[a mean-field microkinetic model on RPBE//rev-vdW-DF2 (worse than guessing on published processes)] thermal ALD of CoSi2 on Si-terminated CoSi2(111) from Co(tmeda)Cl2, then SiHCl3, then H2, doses: 10 Pa for 2 s then 100 Pa for 10 s then 100 Pa for 10 s, with 5 s purges, tmeda: tetramethylethylenediamine (remark: this model missed its lab check; growth from the precursor alone may be false; the precursor already loosens a ligand as it lands; the model has no sink for the precursor's carbon, so any that stays limits growth; some by-products' volatility is assumed; saturation is unsure, as dense layers rebuild the surface; self-limited growth, off the film's composition): net GPC (Co, 200 °C) = 0.30 atoms/nm², net GPC (Si, 200 °C) = 0.00 atoms/nm², net GPC (Co, 300 °C) = 0.36 atoms/nm², net GPC (Si, 300 °C) = 0.00 atoms/nm², net GPC (Co, 400 °C) = 0.33 atoms/nm²
[a mean-field microkinetic model on r²SCAN+rVV10//rev-vdW-DF2 (worse than guessing on published processes)] thermal ALD of Co on Co(0001) from Co2(CO)8, then CH3CH2OH, doses: 10 Pa for 2 s then 100 Pa for 10 s, with 5 s purges (remark: this model missed its lab check; the model has no sink for the precursor's carbon, so any that stays limits growth; saturation is unsure, as dense layers rebuild the surface; unlimited, CVD-like growth from an endless supply of gas, with solid C favoured): net GPC (Co, 100 °C) = 72 atoms/nm², net GPC (Co, 200 °C) = 36000 atoms/nm², net GPC (Co, 300 °C) = 170000 atoms/nm², net GPC (Co, 400 °C) = 160000 atoms/nm²
[a mean-field microkinetic model on optB88-vdW//rev-vdW-DF2 (worse than guessing on published processes)] thermal ALD of CoSi on Co/Si-terminated CoSi(100) from Co(iPr-amd)2, then SiHCl3, then H2, doses: 10 Pa for 2 s then 100 Pa for 10 s then 100 Pa for 10 s, with 5 s purges, iPr-amd: N,N'-diisopropylacetamidinate (remark: this model missed its lab check; growth from the precursor alone may be false; the precursor already loosens a ligand as it lands; the model has no sink for the precursor's carbon, so any that stays limits growth; some by-products' volatility is assumed; no growth of CoSi, with solid Si3N4 favoured; that may be false, as this functional puts deposition too far uphill): net GPC (Co, 100 °C) = 0.039 atoms/nm², net GPC (Si, 100 °C) = 0.040 atoms/nm²